Calculated properties

crystal  symmetry  case  theory  remark  defect formation energy [eV]
Cd5B3O9Cl  Cm  neutral O vacancy (site 3 of 5), 36-atom cell, from the pure elements  DFT (r2SCAN)  -  4.96
monoclinic TiNi3Si4  #6  neutral silicon vacancy (site 3 of 4), 32 atoms per supercell, pure elements as reference  DFT (r2SCAN)  -  1.85
triclinic MnCr2Se4  #2  neutral hydrogen at an interstitial site, 28 atoms per supercell, pure elements as reference  DFT (PBEsol)  -  1.05
Ba2Pd6GeAs  R-3m  neutral B interstitial, 30-atom cell, from the pure elements  DFT (r2SCAN)  -  1.39
tetragonal ScPd5S  #123  neutral native sulfur interstitial, 28 atoms per supercell, pure elements as reference  MACE-MPA-0 (machine-learned potential)  -  1.19
cubic K3WS4  #217  neutral potassium vacancy, 32 atoms per supercell, pure elements as reference  DFT (r2SCAN)  -  1.09
tetragonal Ba2ZnGa4Ge3  #115  neutral gallium vacancy (site 2 of 3), 30 atoms per supercell, pure elements as reference  DFT (r2SCAN)  -  0.06
monoclinic Ga6Al2NP7  #8  neutral native aluminum interstitial, 48 atoms per supercell, pure elements as reference  r2SCAN+D3(BJ)  -  4.02
cubic NaCaIrH6  #216  neutral native hydrogen interstitial, 72 atoms per supercell, pure elements as reference  SevenNet-l3i5+D3(BJ) (machine-learned potential)  doubtful  0.35
trigonal CoPdSb2  #164  neutral palladium vacancy, 36 atoms per supercell, pure elements as reference  DFT (r2SCAN)  -  1.02
tetragonal La4AsTe7  #115  neutral native arsenic interstitial, 24 atoms per supercell, pure elements as reference  r2SCAN+SOC  doubtful: it includes the strain energy of another functional's geometry  3.31
tetragonal Nb2Ge  #140  neutral germanium vacancy, niobium-rich, 24 atoms/cell  hybrid DFT (HSE06)  doubtful: it includes the strain energy of another functional's geometry  1.80
monoclinic In4Ga2As3Sb3  #6  neutral antimony vacancy (next to 2 Ga and 2 In), 24 atoms per supercell, pure elements as reference  DFT (LDA)  doubtful: it includes the strain energy of another functional's geometry  2.35
trigonal HfPtSe2Te2  #164  neutral selenium antisite on the hafnium site, 24 atoms per supercell, pure elements as reference  rVV10  -  3.38
NbTe5  Cmcm  neutral Te vacancy (6-fold site), 36-atom cell, Nb-rich  rev-vdW-DF2  doubtful: it includes the strain energy of another functional's geometry  0.29
monoclinic HfGe2SiO8  #6  neutral silicon vacancy, 48 atoms per supercell, pure elements as reference  DFT (r2SCAN)  -  13.65
monoclinic Ti4VCrN6  #12  neutral chromium antisite on the titanium site (site 2 of 2), 24 atoms per supercell, pure elements as reference  hybrid DFT (HSE06)  doubtful: it includes the strain energy of another functional's geometry  2.28
Pd2In  C2/m  neutral Pd vacancy (next to 6 In and 6 Pd), 36-atom cell, Pd-rich  DFT (PBEsol)  -  1.46
monoclinic Sr2Pd6BSi  #12  neutral strontium vacancy, 30 atoms per supercell, pure elements as reference  BEEF-vdW  doubtful: it includes the strain energy of another functional's geometry  3.05
rhombohedral Au2SnSb2  #166  neutral gold vacancy, 35 atoms per supercell, pure elements as reference  PET-OMat-S (machine-learned potential)  -  0.65
trigonal Hf3TaAl2C2  #156  neutral hafnium vacancy (site 1 of 3), 32 atoms per supercell, pure elements as reference  optB86b-vdW  doubtful: it includes the strain energy of another functional's geometry  4.73
monoclinic SnGe5Te6  #6  neutral tellurium vacancy (site 3 of 4), 24 atoms per supercell, pure elements as reference  DFT (LDA)  -  1.95
trigonal Ba3ScTi2O9  #164  neutral scandium antisite on the titanium site, 30 atoms per supercell, pure elements as reference  DFT (PBEsol)  -  1.87
orthorhombic CoNiGe4  #69  neutral native germanium interstitial, 24 atoms per supercell, pure elements as reference  DFT (PBEsol)  -  3.19